Computed values

compound	functional	grain boundary segregation energy per defect [eV]
a Σ3(112) grain boundary in W with C in hole 1, in a 2-fold cell	r2SCAN (VASP, on a learned potential's structure, cutoff ev: 450, mesh ang: 32, semicore: True)	-1.74